Calculated properties

1. YPdSn (P-62m): r²SCAN occupation n_4d per Y atom 2.0, normalized first moment of the occupied Y 4d projected density of states about EF -2.40 eV, occupation n_4d per Pd atom 9.3, normalized first moment of the occupied Pd 4d projected density of states about EF -3.55 eV, occupation n_5s per Sn atom 1.3, normalized first moment of the occupied Sn 5s projected density of states about EF -7.80 eV